Relaxed structures from a DFT study of C on Sb's site at the Al core of the 30° Shockley partial in AlSb (F-43m)

They can include metastable forms and reference structures, such as a clean host or a free molecule. Learned potentials proposed many of the starting structures, and made any amorphous part.

The defect in the dipole's cell (Al288CSb287, charge -1), relaxed in r2SCAN:
576
Lattice="23.3494 -21.4254 1.0394 22.1577 21.4254 -0.9375 0 0 17.4789" pbc="T T T"
Sb 13.606 10.277 -0.4
Al 16.154 11.145 -0.264
Al 31.296 11.13 -0.331
Sb 18.734 6.689 -0.211
Sb 26.319 6.657 -0.174
Al 28.839 7.533 -0.234
Al 21.267 7.563 -0.174
Sb 21.233 10.238 -0.191
Sb 28.796 10.209 -0.243
Al 23.761 11.118 -0.186
Sb 16.178 13.825 -0.237
Al 18.719 14.703 -0.159
Al 26.277 14.68 -0.181
Sb 23.884 3.102 -0.085
Al 18.809 4.016 -0.137
Al 26.406 3.982 -0.099
Sb 23.757 13.795 -0.148
Sb 18.782 17.379 -0.066
Sb 26.299 17.358 -0.098
Al 24.023 0.43 0.046
Al 16.579 0.463 0.049
Al 21.321 18.281 -0.04
Sb 14.122 -0.484 0.137
Sb 29.265 -0.436 0.1
Al 14.144 -3.168 0.299
Al 29.266 -3.097 0.269
Sb 31.91 -7.524 0.419
Al 11.686 -6.871 0.499
Sb 11.713 -4.239 0.507
Sb 34.398 -3.758 0.475
Al 31.908 0.254 0.488
Sb 9.137 -7.637 0.64
Al 34.404 -6.491 0.56
Al 6.643 -3.153 0.77
Al 37 -3.03 0.9
Sb 6.694 -0.457 0.931
Al 4.243 0.486 1.044
Sb 44.879 -0.462 1.166
Al 42.371 0.443 1.231
Sb 4.607 3.145 1.319
Sb 36.984 -0.379 1.371
Al 7.175 4.021 1.393
Sb 7.239 6.703 1.493
Al 37.512 3.996 1.618
Sb 37.588 6.678 1.654
Al 9.789 7.569 1.7
Sb 12.442 3.082 1.826
Sb 35.019 3.088 1.808
Al 32.586 7.61 1.804
Sb 32.569 10.272 1.831
Al 12.337 11.215 1.756
Sb 14.911 6.697 1.867
Sb 30.101 6.656 1.941
Sb 17.43 10.255 1.934
Sb 10.438 -0.667 1.996
Al 14.971 4.018 1.954
Al 30.199 3.975 1.999
Sb 22.533 6.669 2.019
Al 25.058 7.548 2.01
Al 17.451 7.577 1.96
Sb 25.018 10.223 1.996
Al 19.966 11.133 1.992
Al 27.54 11.098 1.953
Sb 19.977 13.81 2.029
Sb 27.525 13.774 1.987
Al 22.506 14.696 2.048
Sb 20.084 3.117 2.071
Sb 27.679 3.088 2.076
Al 22.611 3.995 2.086
Sb 22.557 17.374 2.138
Al 25.081 18.278 2.115
Sb 25.314 -0.461 2.226
C 32.745 -0.415 2.207
Al 20.253 0.448 2.247
Al 27.838 0.404 2.194
Sb 17.74 -0.445 2.294
Al 12.823 0.453 2.254
Sb 20.398 -18.3 2.396
Al 22.915 -17.386 2.358
Sb 22.995 -14.707 2.441
Al 22.988 -6.691 2.448
Sb 22.928 -4.017 2.376
Al 17.88 -3.12 2.405
Al 25.452 -3.129 2.381
Al 32.979 -2.411 2.371
Al 17.939 -13.839 2.505
Al 25.524 -13.804 2.451
Sb 17.963 -11.16 2.532
Sb 25.565 -11.121 2.482
Al 20.48 -10.26 2.483
Al 28.099 -10.209 2.529
Sb 20.466 -7.584 2.465
Sb 28.12 -7.52 2.499
Al 15.421 -6.708 2.55
Sb 15.379 -4.03 2.499
Sb 30.643 -3.873 2.465
Al 30.66 -6.572 2.575
Al 10.4 -3.284 2.619
Al 34.531 0.474 2.559
Sb 33.166 -11.158 2.687
Al 12.935 -10.296 2.674
Sb 12.922 -7.63 2.71
Sb 35.702 -7.508 2.733
Al 7.876 -6.763 2.841
Sb 7.887 -4.096 2.904
Al 38.256 -6.671 2.971
Al 8.16 0.461 3.001
Sb 38.301 -3.998 3.063
Al 40.861 -3.137 3.16
Sb 3.071 -0.462 3.236
Al 0.573 0.457 3.298
Sb 41.068 -0.46 3.374
Al 38.548 0.412 3.454
Sb 8.501 3.089 3.561
Sb 38.793 3.099 3.75
Al 31.785 0.22 3.887
Al 11.079 3.924 3.943
Sb 11.075 6.63 3.914
Al 36.36 7.59 3.854
Al 33.852 4.141 3.96
Sb 33.831 6.786 3.982
Al 13.608 7.577 4.027
Sb 13.607 10.275 3.964
Al 31.312 11.126 4.038
Sb 31.464 2.969 4.118
Al 28.849 7.54 4.131
Sb 28.804 10.218 4.129
Al 16.15 11.155 4.106
Sb 16.164 13.838 4.132
Sb 16.26 3.121 4.181
Al 18.8 4.005 4.238
Al 26.408 3.983 4.243
Sb 18.728 6.68 4.161
Sb 26.328 6.66 4.191
Al 21.262 7.56 4.197
Sb 21.234 10.236 4.179
Al 23.762 11.12 4.186
Sb 23.768 13.8 4.221
Al 18.707 14.709 4.214
Al 26.291 14.688 4.189
Sb 23.889 3.104 4.279
Sb 18.761 17.386 4.308
Sb 26.342 17.371 4.268
Al 21.297 18.283 4.333
Sb 21.549 -0.452 4.423
Sb 29.172 -0.439 4.353
Al 24.06 0.433 4.402
Al 16.416 0.456 4.448
Sb 24.161 -18.288 4.537
Al 19.132 -17.402 4.592
Al 26.697 -17.379 4.55
Sb 26.782 -14.7 4.639
Al 21.723 -13.822 4.631
Sb 24.266 -7.574 4.639
Sb 19.152 -4.018 4.586
Sb 26.742 -4.011 4.584
Sb 34.425 -3.749 4.64
Al 21.664 -3.124 4.552
Al 29.267 -3.095 4.607
Sb 13.884 -0.465 4.564
Sb 19.206 -14.723 4.671
Al 29.321 -13.804 4.706
Sb 21.75 -11.144 4.664
Sb 29.367 -11.118 4.724
Al 16.715 -10.264 4.727
Al 24.275 -10.248 4.66
Sb 16.697 -7.591 4.718
Al 19.208 -6.692 4.652
Al 26.797 -6.681 4.665
Al 14.1 -3.138 4.674
Sb 14.212 -11.175 4.824
Al 31.905 -10.208 4.839
Sb 31.931 -7.508 4.779
Al 34.438 -6.473 4.843
Al 11.627 -6.701 4.877
Sb 11.592 -4 4.892
Sb 9.132 -7.627 5.012
Al 6.708 -3.158 5.136
Al 37.004 -3.072 5.24
Sb 6.971 -0.472 5.242
Al 34.985 0.664 5.167
Al 4.439 0.456 5.374
Sb 44.782 -0.457 5.549
Al 42.27 0.449 5.615
Sb 37.348 -0.441 5.676
Sb 4.636 3.131 5.677
Al 7.193 4.013 5.742
Sb 7.249 6.698 5.848
Al 37.575 4.06 5.948
Sb 37.617 6.726 6.022
Sb 35.091 3.189 6.093
Al 9.795 7.572 6.058
Al 12.335 11.229 6.111
Sb 12.402 3.056 6.22
Sb 14.898 6.679 6.241
Al 32.59 7.593 6.199
Sb 32.569 10.258 6.211
Al 30.199 3.909 6.297
Al 14.95 3.993 6.333
Sb 30.114 6.608 6.287
Al 17.442 7.567 6.33
Sb 17.425 10.247 6.299
Al 27.539 11.093 6.325
Sb 32.854 -0.432 6.391
Sb 20.093 3.117 6.439
Sb 27.669 3.091 6.433
Sb 22.537 6.668 6.388
Al 25.062 7.543 6.375
Sb 25.018 10.219 6.366
Al 19.963 11.128 6.36
Sb 19.978 13.806 6.391
Sb 27.519 13.767 6.364
Al 22.508 14.696 6.412
Al 27.869 0.423 6.531
Al 22.619 3.994 6.453
Sb 22.563 17.375 6.494
Al 25.088 18.282 6.469
Sb 17.77 -0.45 6.599
Sb 25.34 -0.458 6.593
Al 20.275 0.447 6.583
Al 22.894 -17.392 6.729
Al 25.459 -3.128 6.749
Sb 20.37 -18.299 6.766
Sb 22.979 -14.714 6.81
Al 25.507 -13.813 6.821
Sb 25.546 -11.136 6.849
Sb 20.471 -7.574 6.84
Al 22.994 -6.686 6.819
Sb 15.381 -4.039 6.84
Sb 22.934 -4.012 6.751
Sb 30.598 -3.981 6.826
Al 17.882 -3.124 6.759
Al 33.143 -3.04 6.85
Al 12.67 0.435 6.808
Al 17.966 -13.813 6.871
Sb 17.975 -11.139 6.906
Al 20.491 -10.249 6.855
Al 28.08 -10.243 6.899
Sb 28.083 -7.567 6.865
Al 15.426 -6.715 6.904
Al 30.616 -6.654 6.94
Sb 33.167 -11.154 7.048
Al 12.934 -10.307 7.008
Sb 12.925 -7.641 7.004
Sb 35.69 -7.49 7.074
Al 7.87 -6.774 7.221
Al 10.374 -3.28 7.195
Al 38.244 -6.666 7.35
Sb 7.864 -4.111 7.312
Sb 38.285 -3.986 7.443
Al 40.846 -3.124 7.54
Sb 3.109 -0.454 7.524
Al 0.603 0.457 7.605
Al 8.001 0.489 7.557
Sb 10.371 -0.66 7.811
Sb 41.008 -0.446 7.805
Al 38.489 0.483 7.934
Sb 8.461 3.12 7.952
Sb 38.766 3.152 8.133
Al 36.359 7.602 8.226
Al 11.055 3.941 8.323
Al 33.877 4.009 8.333
Sb 11.063 6.642 8.285
Sb 33.859 6.691 8.35
Sb 13.602 10.281 8.326
Al 13.601 7.583 8.393
Al 31.301 11.119 8.405
Sb 16.282 3.124 8.549
Sb 31.399 3.097 8.538
Sb 18.735 6.689 8.53
Al 28.854 7.504 8.486
Sb 21.232 10.238 8.549
Sb 28.804 10.187 8.49
Al 16.15 11.148 8.47
Sb 16.173 13.829 8.492
Al 31.595 0.433 8.6
Sb 23.894 3.099 8.649
Al 18.812 4.016 8.605
Al 26.415 3.977 8.621
Sb 26.327 6.651 8.56
Al 21.269 7.562 8.567
Al 23.761 11.117 8.556
Sb 23.755 13.794 8.592
Al 18.715 14.706 8.577
Al 26.276 14.677 8.562
Sb 26.297 17.357 8.642
Sb 18.779 17.382 8.664
Al 21.319 18.283 8.697
Sb 29.09 -0.464 8.757
Sb 21.528 -0.449 8.796
Al 24.055 0.427 8.77
Al 16.583 0.465 8.793
Sb 24.166 -18.291 8.894
Al 26.703 -17.387 8.906
Al 21.657 -3.122 8.922
Sb 14.125 -0.483 8.88
Al 19.128 -17.397 8.972
Sb 19.205 -14.718 9.045
Sb 26.781 -14.71 8.998
Al 21.723 -13.823 9.005
Sb 21.751 -11.145 9.035
Al 24.275 -10.252 9.033
Sb 24.265 -7.577 9.01
Al 19.198 -6.687 9.023
Al 26.795 -6.689 9.036
Sb 19.139 -4.01 8.957
Sb 26.747 -4.017 8.952
Al 14.144 -3.168 9.04
Al 29.282 -3.127 8.981
Al 29.323 -13.827 9.069
Sb 29.359 -11.143 9.093
Al 16.706 -10.259 9.099
Sb 16.682 -7.584 9.092
Sb 34.459 -3.896 9.141
Sb 14.191 -11.149 9.196
Al 31.897 -10.24 9.213
Sb 31.91 -7.548 9.153
Al 11.687 -6.875 9.238
Sb 11.714 -4.241 9.247
Al 34.443 -6.593 9.255
Sb 9.139 -7.646 9.379
Al 6.641 -3.153 9.511
Al 37.017 -3.059 9.641
Sb 6.69 -0.457 9.669
Al 4.236 0.485 9.781
Sb 44.877 -0.46 9.896
Al 42.371 0.447 9.955
Sb 37.17 -0.4 10.106
Sb 4.603 3.143 10.058
Al 7.172 4.017 10.133
Sb 7.235 6.697 10.233
Al 37.568 4.071 10.361
Sb 37.616 6.735 10.397
Al 9.786 7.562 10.439
Al 32.598 7.593 10.541
Al 12.34 11.191 10.498
Sb 12.441 3.084 10.565
Sb 35.067 3.237 10.559
Sb 14.905 6.706 10.608
Sb 32.573 10.259 10.568
Sb 10.436 -0.669 10.737
Al 14.969 4.024 10.693
Sb 30.109 6.649 10.683
Al 25.069 7.54 10.749
Al 17.449 7.579 10.698
Sb 25.022 10.216 10.735
Sb 17.424 10.257 10.671
Al 19.962 11.134 10.73
Al 27.549 11.079 10.691
Sb 27.528 13.76 10.724
Sb 20.094 3.116 10.812
Sb 27.67 3.094 10.821
Al 22.624 3.99 10.827
Al 30.182 3.97 10.758
Sb 22.541 6.665 10.759
Sb 19.971 13.812 10.767
Al 22.502 14.697 10.786
Sb 32.72 -0.447 10.902
Sb 22.552 17.375 10.877
Al 25.077 18.279 10.854
Sb 25.326 -0.461 10.975
Sb 17.757 -0.442 11.034
Al 20.276 0.447 10.988
Al 27.842 0.424 10.95
Al 12.821 0.455 10.993
Sb 20.388 -18.298 11.131
Al 22.908 -17.393 11.095
Sb 22.937 -4.013 11.115
Al 17.884 -3.118 11.143
Al 25.464 -3.132 11.121
Sb 22.986 -14.716 11.179
Al 17.967 -13.81 11.246
Al 25.514 -13.822 11.19
Sb 25.544 -11.145 11.22
Al 20.491 -10.249 11.223
Sb 20.471 -7.574 11.205
Sb 28.072 -7.579 11.237
Al 22.993 -6.686 11.187
Sb 15.382 -4.029 11.239
Sb 30.565 -4.008 11.217
Sb 17.975 -11.138 11.272
Al 28.077 -10.255 11.267
Al 15.423 -6.707 11.289
Al 30.606 -6.681 11.316
Al 33.091 -3.068 11.262
Sb 33.163 -11.168 11.427
Al 12.938 -10.299 11.414
Sb 12.924 -7.632 11.449
Al 10.4 -3.286 11.358
Al 35.038 0.703 11.409
Sb 35.709 -7.541 11.478
Al 7.876 -6.768 11.578
Sb 7.886 -4.099 11.642
Al 38.26 -6.692 11.714
Al 8.157 0.46 11.74
Sb 38.318 -4.016 11.801
Al 40.878 -3.143 11.903
Sb 3.064 -0.461 11.975
Al 0.564 0.456 12.038
Sb 41.14 -0.473 12.131
Al 38.643 0.401 12.233
Sb 8.499 3.088 12.302
Sb 38.796 3.1 12.495
Al 36.368 7.601 12.606
Al 11.078 3.924 12.683
Sb 11.073 6.63 12.656
Sb 33.833 6.806 12.741
Sb 13.599 10.282 12.723
Al 33.877 4.164 12.761
Al 13.605 7.582 12.774
Al 16.148 11.149 12.848
Al 31.315 11.121 12.775
Sb 16.261 3.123 12.917
Sb 31.44 3.089 12.947
Sb 18.728 6.681 12.897
Sb 26.335 6.655 12.937
Al 28.861 7.519 12.891
Al 21.264 7.559 12.934
Sb 21.233 10.236 12.915
Sb 28.81 10.202 12.873
Al 23.763 11.118 12.922
Sb 16.163 13.83 12.879
Al 26.292 14.684 12.923
Sb 23.9 3.102 13.027
Al 18.802 4.005 12.975
Al 26.419 3.979 13.009
Sb 23.767 13.798 12.957
Al 18.706 14.704 12.958
Sb 26.34 17.369 13.005
Sb 18.762 17.38 13.057
Al 21.298 18.281 13.078
Sb 29.063 -0.46 13.188
Sb 21.573 -0.449 13.171
Al 24.092 0.433 13.169
Al 31.575 0.403 13.197
Al 16.419 0.457 13.182
Sb 24.154 -18.291 13.276
Al 19.136 -17.403 13.338
Al 26.692 -17.385 13.291
Sb 19.156 -4.014 13.325
Sb 26.74 -4.019 13.33
Al 21.67 -3.122 13.292
Sb 13.886 -0.465 13.301
Sb 19.21 -14.722 13.414
Sb 26.776 -14.708 13.38
Al 21.726 -13.823 13.374
Al 29.316 -13.817 13.448
Sb 21.749 -11.145 13.405
Al 24.273 -10.253 13.402
Sb 24.26 -7.577 13.382
Al 19.212 -6.688 13.393
Al 26.79 -6.691 13.409
Al 14.101 -3.138 13.413
Al 29.272 -3.124 13.38
Sb 29.357 -11.135 13.467
Al 16.72 -10.258 13.471
Sb 16.7 -7.586 13.459
Sb 31.913 -7.545 13.528
Sb 34.474 -3.892 13.508
Sb 14.216 -11.166 13.569
Al 31.897 -10.237 13.586
Al 11.627 -6.703 13.616
Al 34.445 -6.589 13.629
Sb 11.593 -4.002 13.63
Sb 9.133 -7.632 13.748
Al 6.707 -3.159 13.873
Al 37.056 -3.098 13.991
Sb 6.968 -0.473 13.98
Al 35.084 0.687 14.038
Al 4.435 0.456 14.114
Sb 44.796 -0.46 14.304
Sb 37.428 -0.477 14.445
Al 42.288 0.445 14.387
Sb 4.635 3.13 14.418
Al 7.192 4.012 14.483
Sb 7.248 6.697 14.592
Al 37.596 4.065 14.708
Sb 37.627 6.73 14.77
Al 9.794 7.57 14.804
Sb 35.11 3.226 14.897
Al 12.33 11.232 14.883
Sb 12.402 3.056 14.958
Sb 14.898 6.678 14.982
Al 32.581 7.608 14.955
Sb 17.426 10.245 15.04
Sb 32.567 10.27 14.956
Al 14.949 3.993 15.071
Sb 30.112 6.613 15.077
Sb 22.536 6.669 15.126
Al 25.061 7.545 15.117
Al 17.443 7.566 15.068
Sb 25.017 10.22 15.103
Al 19.964 11.125 15.098
Al 27.539 11.095 15.06
Sb 19.98 13.803 15.133
Sb 27.519 13.769 15.099
Sb 20.092 3.117 15.177
Sb 27.676 3.091 15.207
Al 30.208 3.913 15.17
Al 22.618 3.996 15.196
Al 22.509 14.694 15.15
Sb 22.565 17.372 15.236
Al 25.089 18.281 15.208
Sb 17.768 -0.451 15.334
Al 20.273 0.448 15.319
Sb 25.355 -0.453 15.388
Sb 32.979 -0.355 15.432
Al 27.89 0.426 15.403
Sb 20.372 -18.301 15.513
Al 22.896 -17.392 15.473
Sb 22.933 -4.01 15.492
Al 17.882 -3.124 15.497
Al 25.457 -3.125 15.497
Al 12.67 0.435 15.544
Sb 22.98 -14.714 15.553
Al 17.973 -13.809 15.615
Al 25.508 -13.812 15.563
Sb 17.979 -11.136 15.648
Sb 25.546 -11.135 15.592
Al 20.494 -10.247 15.597
Al 28.08 -10.24 15.64
Sb 20.473 -7.572 15.583
Sb 28.083 -7.563 15.608
Al 15.426 -6.714 15.645
Al 22.995 -6.684 15.564
Sb 15.381 -4.038 15.579
Sb 30.598 -3.97 15.595
Al 33.141 -3.011 15.627
Sb 12.925 -7.639 15.745
Al 30.616 -6.645 15.683
Sb 33.165 -11.157 15.799
Al 12.935 -10.304 15.753
Sb 35.681 -7.482 15.887
Al 10.374 -3.28 15.932
Al 7.87 -6.774 15.957
Sb 7.864 -4.11 16.049
Al 38.248 -6.679 16.102
Sb 38.289 -4.006 16.207
Al 40.849 -3.131 16.292
Sb 3.115 -0.456 16.269
Al 8.001 0.488 16.296
Al 0.612 0.457 16.356
Sb 10.371 -0.66 16.548
Sb 41.007 -0.454 16.572
Al 38.469 0.441 16.738
Sb 8.462 3.119 16.692
Sb 38.77 3.117 16.885
Sb 11.065 6.64 17.028
Al 36.355 7.597 16.972
Al 11.056 3.939 17.064
Al 33.853 4.033 17.126
Sb 33.85 6.708 17.1
Al 13.603 7.579 17.138
Sb 16.281 3.122 17.286
Sb 31.447 2.955 17.36
Sb 21.504 -0.451 17.539
Sb 24.171 -18.289 17.637
Al 26.707 -17.382 17.647
Al 19.125 -17.408 17.721
Sb 26.785 -14.704 17.74
Al 21.721 -13.824 17.748
Sb 19.135 -4.013 17.697
Sb 26.742 -4.007 17.693
Al 21.651 -3.123 17.663
Sb 19.203 -14.727 17.788
Al 29.326 -13.817 17.812
Sb 21.753 -11.146 17.777
Sb 29.363 -11.129 17.836
Al 16.704 -10.262 17.841
Al 24.277 -10.248 17.776
Sb 16.68 -7.586 17.832
Sb 24.272 -7.573 17.753
Al 19.195 -6.689 17.764
Al 26.802 -6.677 17.781
Sb 14.19 -11.153 17.938
Al 31.9 -10.222 17.959
